Computed values

| Formula | Space group | Theory | Result |
|---|---|---|---|
| Ho2SeS2 | Immm | r²SCAN | orientationally averaged coefficient of linear thermal expansion αL at room temperature from fully quasiharmonic r²SCAN calculations 7.6 ppm/°C; fraction of the positive contribution to thermal expansion canceled by modes with negative Grüneisen parameters at room temperature (r2SCAN) 12 % |
| (001) CaN₂Ti surface | P4/nmm, #129 | r²SCAN+rVV10 | IP 3.24 eV |